compound	space group	case	functional	result	experiment
TiO2-II	Pbcn	gap: HSE06, wavelength: 589, thickness: 500	r2SCAN with independent particles and HSE06's gap	polarization anisotropy of the absorption onset 0.13 eV; α(589 nm) 0.00 per μm; photovoltaic efficiency limit for an absorber thickness of 500 nm 0.0 %; high-frequency dielectric constant ε∞ in the independent-particle approximation 5.80; Abbe number 19.5	TiO2 (rutile, P42/mnm): electronic permittivity 7
hexagonal BaZnSn	P63/mmc	-	r2SCAN, with independent particles	k (film, λ = 193 nm) 1.95; optical constant n of the film at a wavelength of 193 nm 0.94	-